r²SCAN+D3(BJ) gives Sb_{Si} (site 2 of 2) in GeSi5N8 (I-4, No. 82) (1 out of 10) a total magnetic moment per cell of 1 μB and a maximum local spin moment of 0.156 μB.
GGA-PBEsol predicts that a neutral Hg-on-Sb antisite in KHgSb (P63/mmc) (24-atom cell) (remark: doubtful) has a total magnetic moment per cell of 0.334 μB and a maximum local spin moment of 0.022 μB.
GGA-PBEsol predicts that neutral F_{i} in sellaite (MgF2) (biaxial ε_∥ = -2.4% on (001), 24 atoms/cell) has a total magnetic moment per cell of 1 μB and a maximum local spin moment of 0.412 μB.
r²SCAN+D3(BJ) gives neutral Al_{As} (next to 1 Al and 3 Ga) in Ga2AlAs3 (P21, No. 4) (calculated in a cell of 24 atoms) (remark: doubtful: the moment doesn't fit the electron count, so bands are partly filled on this k-mesh) a total magnetic moment per cell of 0.977 μB and a maximum local spin moment of 0.083 μB.
LDA predicts that a neutral As vacancy (site 2 of 5) in In6PAs5 (P1) (24-atom cell) (remark: doubtful: the moment doesn't fit the electron count, so bands are partly filled on this k-mesh) has a total magnetic moment per cell of 0.552 μB and a maximum local spin moment of 0.121 μB.
rev-vdW-DF2 predicts that Bi_{Hf} in HfZr2S6 (P-3m1, No. 164) (1 out of 4) (remark: doubtful) has a total magnetic moment per cell of 0.285 μB and a maximum local spin moment of 0.027 μB.
GGA-PBEsol gives Ge_{In} (site 2 of 3) in a sheet of In5GaS6 (1 out of 15) (remark: doubtful) a total magnetic moment per cell of 0.500 μB and a maximum local spin moment of 0.064 μB.
GGA-PBEsol predicts that Bi substituting for Si in GeSi2O6 (C2) (1 in 8) has a total magnetic moment per cell of 1 μB and a maximum local spin moment of 0.278 μB.
GGA-PBEsol predicts that neutral Va_{N} in YInN2 (R-3m, No. 166) (calculated in a cell of 28 atoms) (remark: doubtful) has a total magnetic moment per cell of 0.258 μB and a maximum local spin moment of 0.017 μB.
GGA-PBE gives a neutral Sc interstitial in ScAlN2 (P3m1) (36-atom cell) a total magnetic moment per cell of 1 μB and a maximum local spin moment of 0.159 μB.
HSE predicts that Cl_{O} (site 12 of 12) in Sb2WO6 (P-1, No. 2) (1 out of 24) (remark: doubtful) has a total magnetic moment per cell of 0.000 μB and a maximum local spin moment of 0.000 μB.
GGA-PBE gives P_{O} (next to 1 Zr) in Pb2ZrTiO6 (P4mm, No. 99) (doped with 16.7% phosphorus) (remark: doubtful) a total magnetic moment per cell of 0.213 μB and a maximum local spin moment of 0.061 μB.
LDA gives neutral Al_{As} (site 4 of 4) in In2Al5As7 (I-4m2, No. 119) (calculated in a cell of 28 atoms) (remark: doubtful) a total magnetic moment per cell of 0.331 μB and a maximum local spin moment of 0.138 μB.
r²SCAN+rVV10 predicts that neutral C_{i} in Sr2CrO4Cl (Pbcm, No. 57) (calculated in a cell of 32 atoms) has a total magnetic moment per cell of 6 μB and a maximum local spin moment of 1.332 μB.
r²SCAN predicts that a neutral Te vacancy in CoZnTe2 (P-4m2) (under +3% of biaxial strain in the (001) plane, 32-atom cell) has a total magnetic moment per cell of 0.000 μB and a maximum local spin moment of 2.103 μB.
HSE gives Ge_{P} (site 3 of 3) in Ga4Al2P3As3 (P3m1, No. 156) (1 out of 9) (remark: doubtful) a total magnetic moment per cell of 0.000 μB and a maximum local spin moment of 0.000 μB.